Calculated properties

Crystal & Space group & Case & Functional & Remark & Result \\
\hline
tetragonal Al3AuLa & I4mm & at 3 GPa & MACE-MPA-0 (machine-learned potential) & without LO-TO splitting & maximum zone-center phonon frequency (no LO-TO splitting) 351 cm^-1 \\
hexagonal AlTi3HfN3 & P-6m2 & -2% uniaxial strain along [11-20] & PBEsol & - & average transverse strain 0.454 % \\
L12 Cu3Pt & - & - & PBEsol & - & density of states within about 0.2 eV of the Fermi energy 0.444 states/eV per atom \\
SnGeO3 & C2/m & - & PBE0@PBE & - & calculated lowest direct band-gap energy E_dir 2.319 eV \\
monoclinic Al3In5P4As4 & Cm & - & HSE06 & - & calculated lowest direct band-gap energy E_dir 1.513 eV \\
cubic SnPtCdLi & F-43m & - & PET-MAD-S 1.6 (machine-learned potential) & - & E_form -0.52 eV/atom \\
rhombohedral In2SeS & R3m & - & PBEsol+D3(BJ) & - & E_form -0.50 eV/atom \\
tetragonal Al2InPAs2 & I-4m2 & at 2 GPa & LDA (VWN) & - & calculated Eg 1.18 eV \\